Compound	Symmetry	Case	Method	Result	measured
CdMg2S4Zn	P4/mmm	-	r2SCAN	density 4.067 g/cm³; mean distance to the nearest neighbour 2.624 Å; lattice constant a 5.249 Å; lattice constant c 5.256 Å; mean distance from the S site to its 6 nearest neighbours 2.626 Å	-
spinel cobalt orthosilicate	-	+3% biaxial strain in the (001) plane	LDA	spin polarisation near the Fermi level -99.68 %; largest spin moment on one atom 2.602 μB	unstrained Co2SiO4 (olivine, Pnma): ordered moment = 3.86 μB (single crystal, for Co, 2.5 K, Co1 site (0,0,0), total moment, single-crystal neutron diffraction)